First-principles data

r²SCAN gives Li diffusion via vacancies in hexagonal HfB$_2$ [P6/mmm, #191] (Hf-site substitutional–vacancy pair, vacancy also on the Hf site) a Bader charge on Li at the saddle point of 0.85 e, a m_Li at the TS of 0 μB, a saddle-point relaxation volume of 0.0 Å^3, a minimum Li-B distance at the transition state of 2.23 angstrom and a minimum Li-Hf distance at the transition state of 2.57 angstrom.
r²SCAN predicts that Mg hopping between interstitial positions in tetragonal IrO$_2$ [P4$_2$/mnm, #136] (remark: not checked against measurements; a structure wasn't relaxed in its final electronic state) has a transition-state solution energy of Mg, highest saddle, vs. elemental bulk Mg of -0.76 eV.
DD-PBE0 on HSE06 geometries predicts that the B$_{\mathrm{Ga}}$–Va$_{\mathrm{Ga}}$ pair in GaAs (Q = 0, S = 3/2, point group ~Cs) (remark: the ground state is unsure) has a total arsenic spin population of 2.55 electrons, a total boron spin population of 0.02 electrons and a total gallium spin population of 0.43 electrons.
r²SCAN on r²SCAN+rVV10 geometries gives the reaction Mg-O + NH3 → Mg-NH2 + H-O of one molecule with one Mg-O bond in amorphous CaMgSi2O6 (at one 1.99 Å bond picked as typical, with the attacked Mg bonded to 5 O, and the leaving O to 1 Si, 1 Mg and 1 Ca at angles of 101° and 114° to the bond) (remark: barely checked against measurements; a learned potential made the glass; other bonds change too; probably about 0.2 eV too low, to judge by coupled cluster on molecules; the search is unsure in glasses with a metal; the product is barely a minimum) a transition-state energy relative to the gas-phase molecule and pristine glass of 2.12 eV.
ωB97M-V/C-PCM//B3LYP-D4 predicts that the Si(SiH$_3$)$_3$-SiH$_3$ silicon model cluster with its Si-Si bond oxidized by H$_2$O$_2$ + F⁻ in aqueous solution (nonconcerted oxidation, 3 additional explicit H₂O, 1 M preformed etchant complex) (remark: this method missed its lab check) has a ΔG of the reactant complex vs. separated reactants (25 °C) of 31.3 kJ mol⁻¹, a Gibbs free energy of the intermediate (bond cleaved, nothing in its place) relative to the separated reactants at 25 °C of 35.8 kJ mol⁻¹, a Gibbs energy of the second transition state relative to the separated reactants (2 Si-O bonds form, O-O breaks and H transfer, 25 °C) of 91.5 kJ/mol and a Gibbs free energy of the product complex relative to the separated reactants at 25 °C of -454.2 kJ mol⁻¹.
ωB97M-V//ωB97X-D3(BJ) predicts that the gas-phase protolysis SiHI2OH + H2O → SiI2(OH)2 + H2 has a ΔH$_{rxn}$ at 298 K of -97.4 kJ mol⁻¹, a ΔG of reaction at 100 °C and 1 bar of -86.9 kJ mol⁻¹, a ΔG of reaction at 200 °C and 1 bar of -84.3 kJ mol⁻¹, a ΔG of reaction at 300 °C and 1 bar of -82.0 kJ mol⁻¹ and a ΔG of reaction at 400 °C and 1 bar of -80.0 kJ mol⁻¹.
rev-vdW-DF2 gives the reaction Rh(EtCp)(chd)* → Rh(EtCp)* + chd* on Rh(111) precovered with 7.6 O per nm² (1.57 nm² cell, chd: 1,3-cyclohexadiene) (remark: this method missed its lab check on clean surfaces' barriers; the layer rearranges into a lower form than its reference; includes a transfer of charge that depends on the cell, and is probably overstated; the layer has a lower arrangement that the search missed; counts from the reactant's rearranged layer; the top may be too high, as its layer is in a higher form than the reactant's; the search may have missed a lower arrangement of the layer; DFT didn't follow the whole path) a forward barrier E$_a$,fwd, referenced to the adsorbed reactant of 0.89 eV.
rev-vdW-DF2//r²SCAN+rVV10 gives the reaction Zr-O-H* + Sn(NMe2)4 → Zr-O-Sn(NMe2)3* + HNMe2 (next cycle's ligand exchange; following O-H* + ZrCl4 → O-ZrCl3* + HCl and then O-ZrCl3* + H2O → O-ZrCl2(OH)* + HCl and then O-ZrCl2(OH)* + H2O → O-ZrCl(OH)2* + HCl and then O-ZrCl(OH)2* + H2O → O-Zr(OH)3* + HCl; the grafted Zr is bonded to one O and one OH of the surface) on α-cristobalite SiO2(101) with 4.9 single silanols per nm² (1.63 nm² cell) (remark: not checked against measurements) an adsorption energy E$_{ads}$ of the reactant (negative = exothermic) of -1.50 eV, a net energy change from isolated reactants to isolated products of -1.04 eV, an energy of the separated products relative to the separated reactants for the best site identified of -1.27 eV, a reaction energy ΔE from non-interacting reactants to adsorbed products, desorption not included of -2.10 eV and a ΔE$_{des}$ (gaseous product) of 1.06 eV.
r²SCAN with HSE06 band edges gives the point defect Cr$_{\mathrm{Zn}}$ in cubic ordered ZnSe$_{0.25}$S$_{0.75}$ [P$\bar{4}$3m, #215] (atomically ordered alloy) (remark: less sure for a partly filled d or f shell; a charge may not be stable; the host's gap may be too narrow; this method missed its lab check) a trap level E$_t$ − E$_v$ (2+/+) of 0.23 eV and a trap depth E$_c$ − E$_t$ (2+/+) of 2.81 eV.
transition-state theory on PBEsol gives a single Al adatom at an A-type step on Al(111) with Ti in every other edge site (remark: the same calculation in r2SCAN+rVV10 missed its lab check on barriers; probably depends on the cell's size; the added element's arrangement is assumed) a step-down hop rate per path at 25 °C of 14000 s⁻¹, a step-down hop rate per path at 100 °C of 740000 s⁻¹, a step-down hop rate per path at 250 °C of 6.8e+07 s⁻¹ and a step-down hop rate per path at 400 °C of 8.3e+08 s⁻¹.
r²SCAN predicts that the Hf$_{\mathrm{Al}}$–Zr$_{\mathrm{Al}}$ pair in α-Al$_2$O$_3$ (lowest-energy configuration for each charge state) (remark: not checked against measurements) has a trace of the relaxation volume tensor for q = -1, E$_F$ at the VBM of 26.1 Å^3 and a relaxation volume in charge state -1 with the Fermi level at the conduction band minimum of 18.1 Å^3.
DD-r²SCAN predicts that the point defect Pt$_{\mathrm{Zr}}$ in monoclinic ZrO$_2$ [P2$_1$/c, #14] (total magnetic moment 1 μB for q = -1 and 0 μB for q = -2, metastable configuration at q = -2) (remark: one charge is never the lowest (negative U); the host also self-traps holes; such barriers missed their lab check, and real ones can be far lower) has a classical hole trapping barrier from configuration-coordinate potential energy curves, defect charge -2 before capture of 2.30 eV and an E$_b$ (Marcus), hole capture, q = -2 of 1.84 eV.
r²SCAN predicts that a Zn atom (bonded to 4 O at 1.95 to 2.07 Å) in amorphous indium gallium zinc oxide with an atomic ratio of In:Ga:Zn = 1:2:1 (pristine, quenched model 5) (remark: such values missed their lab check; a learned potential made the glass) has a C_Q(⁶⁷Zn) of -20.8 MHz and a quadrupole asymmetry parameter η of 0.71.
rev-vdW-DF2 predicts that the reaction N2O* → N2* + O* on Ru(0001) precovered with 1.3 hfac per nm² (1.59 nm² cell, hfac: hexafluoroacetylacetonate) has a TS N···O distance (bond cleavage) of 1.45 angstrom, a rigid-slab imaginary frequency at the first-order saddle point, given as a positive number of 56 1/cm, a Bader charge on the adsorbate in the transition state (net) of -1.20 e and a ZPE correction to the forward barrier of 0.00 eV.
PBEsol on rescaled r²SCAN geometries gives a free-standing (110) slab, 4.01 nm thick, of cubic RuAl [Pm$\bar{3}$m, #221] (at 300 K, for charge transport in the [001] direction in a slab of 19 atomic planes) (remark: not checked against measurements; a slightly lower magnetic state may exist) a ballistic electrical conductance per unit width with a rigid -0.2 eV shift of the Fermi level of 65.2 G₀/nm, a ballistic electrical conductance per unit width with a rigid -0.1 eV shift of the Fermi level of 65.6 G₀/nm, a ballistic electrical conductance per unit width with a rigid +0.1 eV shift of the Fermi level of 58.5 G₀/nm and a ballistic electrical conductance per unit width with a rigid +0.2 eV shift of the Fermi level of 52.1 G₀/nm.
harmonic transition-state theory on RPBE//rev-vdW-DF2 predicts that the dissociation of adsorbed Ta(CH$_3$)$_2$(NH) to adsorbed Ta(CH$_3$)$_2$ and NH on N-terminated ε-TaN(10$\bar{1}$1) (remark: the saddle has no imaginary mode on a rigid slab) has a decadic logarithm of the forward rate coefficient in s⁻¹ at 200 °C of 1.7, a decadic logarithm of the forward rate coefficient in s⁻¹ at 300 °C of 3.6, a decadic logarithm of the forward rate coefficient in s⁻¹ at 400 °C of 4.9 and a base-10 logarithm of the per-site reverse rate constant in s⁻¹ at 300 °C and unit coverages of 7.5.